{"formula": "gas-phase reaction Hf(SiH3)4 → Hf(SiH3)3 + SiH3", "xc": "PBE0-D3(BJ)", "Hf-Si bond distance to the departing ligand in the reactant complex [Å]": 2.728, "summed Wiberg-Mayer bond order to the departing ligand": 0.92, "inverse compliance constant of the breaking bond [N/m]": 112, "net Bader charge on the leaving group in the reactant [e]": -0.44, "unrelaxed electronic dissociation energy [kJ mol⁻¹]": 262}